| crystal | symmetry | functional | remark | top optical phonon [cm-1] |
|---|---|---|---|---|
| triclinic BF10NbPb | #1 | r2SCAN+rVV10 | without LO-TO splitting | 1147 |
| monoclinic FeLi2O3 | #9 | PBEsol+U | without LO-TO splitting | 622 |
| cubic Pb3S4Sr | #221 | r2SCAN+rVV10 | without LO-TO splitting | 221 |
| cubic C6Cs2FeMgN6 | #225 | r2SCAN+rVV10 | without LO-TO splitting | 2204 |